Calculated properties

Compound  Case  Functional  Remark  Result
amorphous In-Ga-Zn oxide (In:Ga:Zn = 1:1:2)  metal with a share of the trapped electrons at interstitial H (charge -1; with two electrons trapped on metals)  HSE06 ΔSCF on r2SCAN geometries  not checked against measurements; a learned potential made the glass; some sites may ionize in a larger cell; most sites include a lasting rearrangement of the glass; most sites are probably less stable than at charge +1  1σ spread of the Zn 2p core-level binding-energy shift over 11 sites where that atom is Zn 0.32 eV
amorphous InZnO_x (In/Zn = 1/2)  metal atom (of those within 4 Å) whose 1s level changes most at an O vacancy (charge +2)  r2SCAN ΔSCF  not checked against measurements; a learned potential made the glass; some sites include a lasting rearrangement of the glass  1σ spread of the Zn 2p core-level binding-energy shift over 22 sites where that atom is Zn 0.35 eV
amorphous InZnO_x (In/Zn = 5/1)  metal atom (of those within 4 Å) whose 1s level changes most at an O vacancy (charge +2)  LAK ΔSCF on r2SCAN geometries  not checked against measurements; a learned potential made the glass; some sites include a lasting rearrangement of the glass  1σ spread of the Zn 2p core-level binding-energy shift over 6 sites where that atom is Zn 0.22 eV
amorphous indium gallium zinc oxide with an atomic ratio of In:Ga:Zn = 2:1:3  metal with a share of the trapped electrons at interstitial H (charge -1; with two electrons trapped on metals)  LAK ΔSCF on r2SCAN geometries  not checked against measurements; a learned potential made the glass; most sites may ionize in a larger cell; some sites include a lasting rearrangement of the glass; most sites are probably less stable than at charge +1  1σ spread of the Zn 2p core-level binding-energy shift over 12 sites where that atom is Zn 0.25 eV
non-crystalline InGaZnO4 formed by cooling at 3 kelvin per picosecond  nearest metal to an H on metal at an O vacancy holding one H (charge -1; with two electrons trapped on metals)  r2SCAN ΔSCF  not checked against measurements; a learned potential made the glass; some sites may ionize in a larger cell; some sites include a lasting rearrangement of the glass; most sites are probably less stable than at charge +1  1σ spread of the Zn 2p core-level binding-energy shift over 14 sites where that atom is Zn 0.19 eV
amorphous In-Ga-Zn oxide (In:Ga:Zn = 4:2:3)  metal with a share of the trapped electrons at an O vacancy holding one H (charge -1; with two electrons trapped on metals)  LAK ΔSCF on r2SCAN geometries  not checked against measurements; a learned potential made the glass; most sites may ionize in a larger cell; most sites are probably less stable than at charge +1  1σ spread of the Zn 2p core-level binding-energy shift over 5 sites where that atom is Zn 0.22 eV
amorphous indium gallium zinc oxide with an atomic ratio of In:Ga:Zn = 1:3:2  nearest metal to an H on metal at an O vacancy holding one H (charge -1; with two electrons trapped on metals)  HSE06 ΔSCF on r2SCAN geometries  not checked against measurements; a learned potential made the glass; some sites may ionize in a larger cell; some sites aren't minima in HSE06; some sites include a lasting rearrangement of the glass; most sites are probably less stable than at charge +1  1σ spread of the Zn 2p core-level binding-energy shift over 9 sites where that atom is Zn 0.26 eV